formula; space group; system; theory; remark; result
ordered Mg0.75Cd0.25Te; P-43m, cubic; nickel at the magnesium position, ordered alloy, at the chemical-potential limit that minimizes the defect formation energy, μ_Ni = -0.01 eV and μ_Mg = -1.65 eV referenced to the elements; r2SCAN+rVV10 with HSE06 band edges; not checked against measurements; "formation energy with Fermi level at valence band top (charge +2) 0.95 eV; formation energy with Fermi level at valence band top (charge +1) 0.55 eV; formation energy with Fermi level at valence band top (charge 0) 0.94 eV; formation energy with Fermi level at valence band top (charge -1) 2.78 eV; formation energy with Fermi level at valence band top (charge -2) 5.93 eV; formation energy with Fermi level in mid gap 0.94 eV"
ordered Hf0.5Zr0.5O2; Cmmm, orthorhombic; platinum at the hafnium position, chemical potentials referenced to the elemental phases; DFT-HSE06; "a hybrid suits this metal reservoir poorly; not checked against measurements"; "formation energy with Fermi level at valence band top (charge -2) 16.48 eV; formation energy with Fermi level at valence band top (charge -4) 24.43 eV"
ordered In0.25Al0.75As; P-43m, cubic; calcium at the indium position, ordered alloy, at the chemical-potential limit that minimizes the defect formation energy, μ_Ca = -2.56 eV and μ_In = -0.74 eV referenced to the elements; r2SCAN with HSE06 band edges; not checked against measurements; "formation energy with Fermi level at valence band top (charge -1) 2.71 eV; formation energy with Fermi level in mid gap 1.63 eV"
cubic Sc2O3; Ia-3; interstitial Co, in the growth that favours it most, with chemical potentials relative to the elements of 0 eV for Co; r2SCAN with HSE06 band edges; "a lower state may be missing; the defect may not keep this charge in a larger cell; an unsure finite-size correction; not checked against measurements"; formation energy with Fermi level at valence band top (charge +5) -3.77 eV
Ga3AlP4; P-43m; Hf on Ga's site, an ordered alloy, in the growth that favours it most, with chemical potentials relative to the elements of -1.82 eV for Hf and 0 eV for Ga; r2SCAN with HSE06 band edges + a polaron self-interaction correction; not checked against measurements; formation energy with Fermi level at valence band top (charge 0) 2.78 eV
ordered GeSe0.25S0.75; P-1, triclinic; palladium interstitial defect, chemically ordered alloy, growth conditions giving the lowest formation energy, Δμ(Pd) = -0.94 eV with respect to elemental Pd; r2SCAN+rVV10 with HSE06 band edges; "a lower state may be missing; not checked against measurements"; "formation energy with Fermi level at valence band top (charge +2) 0.78 eV; formation energy with Fermi level at valence band top (charge +1) 1.04 eV; formation energy with Fermi level at valence band top (charge 0) 1.33 eV; formation energy with Fermi level in mid gap 1.33 eV"
BiSbTe3; P2/m, monoclinic; chlorine at the tellurium position, ordered-alloy host, Wyckoff position 1e, coordinated by 2 Sb and 4 Bi (mean bond length 3.23 Å), growth limit most favourable to the defect, Δμ(Cl) = -1.58 eV, Δμ(Te) = -0.22 eV vs. the elemental phases; r2SCAN+rVV10 with HSE06 band edges + a hydrogenic model with r2SCAN's band mass; "an unsure finite-size correction; not checked against measurements"; formation energy with Fermi level at valence band top (charge 0) 0.64 eV
rhombohedral Bi2Te3; R-3m; Sn on Te's site, on the 6c site with 3 Bi + 2 Te neighbours at a mean 3.36 Å, in the growth that favours it most, with chemical potentials relative to the elements of -0.12 eV for Sn and -0.45 eV for Te; r2SCAN+rVV10 with HSE06 band edges; "a lower state may be missing; not checked against measurements"; formation energy with Fermi level at valence band top (charge -2) 2.06 eV
ordered Ga0.5Al0.5Sb; P-4m2, tetragonal; platinum at the gallium position, ordered alloy, at the chemical-potential limit that minimizes the defect formation energy, μ_Pt = -1.91 eV and μ_Ga = -0.41 eV referenced to the elements; r2SCAN+rVV10 with HSE06 band edges; "the defect may not keep this charge in a larger cell; not checked against measurements"; formation energy with Fermi level at valence band top (charge -3) 6.11 eV
ordered In0.25Al0.75P; P-43m, cubic; yttrium at the indium position, ordered alloy, at the chemical-potential limit that minimizes the defect formation energy, μ_Y = -3 eV and μ_In = 0 eV referenced to the elements; r2SCAN with HSE06 band edges; not checked against measurements; "formation energy with Fermi level at valence band top (charge 0) 2.12 eV; formation energy with Fermi level in mid gap 2.12 eV"
1T-HfS2; P-3m1, trigonal; gadolinium at the hafnium position, at the chemical-potential limit giving the lowest formation energy, Δμ(Gd) = -5.91 eV, Δμ(Hf) = -5.1 eV (elemental references); r2SCAN+rVV10 with HSE06 band edges; "the guest's 4f shell is frozen; not checked against measurements"; "formation energy with Fermi level at valence band top (charge +1) 2.33 eV; formation energy with Fermi level at valence band top (charge -1) 1.85 eV; formation energy with Fermi level in mid gap 0.92 eV"
ordered AlSb0.75As0.25; P-43m, cubic; boron at the aluminum position, ordered alloy, at the chemical-potential limit that minimizes the defect formation energy, μ_B = -0.12 eV and μ_Al = -0.48 eV referenced to the elements; r2SCAN+rVV10 with HSE06 band edges; not checked against measurements; "formation energy with Fermi level at valence band top (charge 0) 1.75 eV; formation energy with Fermi level in mid gap 1.75 eV"
cubic La2O3; Ia-3, cubic; titanium interstitial defect, growth conditions chosen to minimise the dopant's formation energy, Ti chemical potential -0.03 eV referenced to the element; r2SCAN with HSE06 band edges; "a lower state may be missing; an unsure finite-size correction; not checked against measurements"; "formation energy with Fermi level at valence band top (charge +4) -11.89 eV; formation energy with Fermi level in mid gap -2.04 eV"
ordered Mg0.125Zn0.875Se; F-43m, cubic; sodium interstitial defect, chemically ordered alloy, growth conditions giving the lowest formation energy, Δμ(Na) = -1.14 eV with respect to elemental Na; r2SCAN with HSE06 band edges + a hydrogenic model with r2SCAN's band mass; "a lower state may be missing; not checked against measurements"; formation energy with Fermi level at valence band top (charge 0) 2.00 eV
ordered Mg0.5Zn0.5O; Pmc2_1, orthorhombic; rhenium at the magnesium position, chemically ordered alloy, elemental reservoirs (Δμi = 0 for all species); DFT-HSE06; "a hybrid suits this metal reservoir poorly; not checked against measurements"; formation energy with Fermi level at valence band top (charge 0) 7.66 eV
MgAl2O4 spinel; Fd-3m, cubic; cobalt interstitial defect, growth conditions chosen to minimise the dopant's formation energy, Co chemical potential 0 eV referenced to the element; r2SCAN with HSE06 band edges; "a lower state may be missing; the defect may not keep this charge in a larger cell; an unsure finite-size correction; not checked against measurements"; formation energy with Fermi level at valence band top (charge +5) -3.66 eV
luzonite-type Ga0.75Al0.25As; -; lithium at the gallium position, ordered alloy, at the chemical-potential limit that minimizes the defect formation energy, μ_Li = -1.15 eV and μ_Ga = -0.89 eV referenced to the elements; r2SCAN with HSE06 band edges; not checked against measurements; "formation energy with Fermi level at valence band top (charge +4) 2.61 eV; formation energy with Fermi level at valence band top (charge 0) 2.23 eV; formation energy with Fermi level at valence band top (charge -1) 2.27 eV; formation energy with Fermi level at valence band top (charge -2) 2.63 eV; formation energy with Fermi level in mid gap 0.96 eV"
rhombohedral YOF; -; cadmium at the yttrium position, at the chemical-potential limit giving the lowest formation energy, Δμ(Cd) = -1.42 eV, Δμ(Y) = -8.27 eV (elemental references); r2SCAN with HSE06 band edges; not checked against measurements; "formation energy with Fermi level at valence band top (charge +1) 1.02 eV; formation energy with Fermi level at valence band top (charge 0) 2.13 eV; formation energy with Fermi level at valence band top (charge -1) 3.37 eV; formation energy with Fermi level at valence band top (charge -2) 9.73 eV; formation energy with Fermi level at valence band top (charge -3) 15.62 eV; formation energy with Fermi level in mid gap 0.05 eV"
GeAsSe; Pnna, orthorhombic; ruthenium interstitial defect, chemical potentials referenced to the elemental phases; DFT-HSE06; "a lower state may be missing; a hybrid suits this metal reservoir poorly; not checked against measurements"; formation energy with Fermi level at valence band top (charge +2) 0.03 eV
orthorhombic perovskite PbZrO3; Pbam, orthorhombic; molybdenum at the zirconium position, at the chemical-potential limit giving the lowest formation energy, Δμ(Mo) = -1.9 eV, Δμ(Zr) = -6.26 eV (elemental references); r2SCAN with HSE06 band edges; not checked against measurements; "formation energy with Fermi level at valence band top (charge -4) 15.01 eV; formation energy with Fermi level in mid gap 0.10 eV"
YAl3N4; Cm; vanadium (V, which isn't a vacancy) on Al's site, an ordered alloy, on the 2a site with 4 N neighbours at a mean 1.95 Å, in the growth that favours it most, with chemical potentials relative to the elements of -0.57 eV for V and -1.12 eV for Al; r2SCAN with HSE06 band edges; "the host itself is unstable; the chemical potentials are unsure; not checked against measurements"; "formation energy with Fermi level at valence band top (charge +2) -3.08 eV; formation energy with Fermi level at valence band top (charge +1) -1.45 eV; formation energy with Fermi level at valence band top (charge 0) 0.71 eV; formation energy with Fermi level at valence band top (charge -1) 4.32 eV; formation energy with Fermi level at valence band top (charge -2) 8.74 eV; formation energy with Fermi level in mid gap 0.40 eV"
Aurivillius-phase SrBi2Ta2O9; Cmc21; Ir on Bi's site, with the pure elements as reservoirs; DFT-HSE06; "a hybrid suits this metal reservoir poorly; not checked against measurements"; "formation energy with Fermi level at valence band top (charge -1) 6.28 eV; formation energy with Fermi level at valence band top (charge -2) 9.58 eV"
Ge4Se3S; P-1; Gd on Ge's site, an ordered alloy, on the 2i site with 1 S + 2 Se neighbours at a mean 2.53 Å, with chemical potentials relative to the elements of 0 eV for Gd and 0 eV for Ge; r2SCAN+rVV10 with HSE06 band edges + a hydrogenic model with r2SCAN's band mass; "not converged with the cell's size; the guest's 4f shell is frozen; not checked against measurements"; formation energy with Fermi level at valence band top (charge 0) -3.18 eV
ordered In0.75Al0.25As; P-43m, cubic; lithium at the aluminum position, chemically ordered alloy, elemental reservoirs (Δμi = 0 for all species); DFT-HSE06; "not converged with the cell's size; not checked against measurements"; formation energy with Fermi level at valence band top (charge -1) 2.52 eV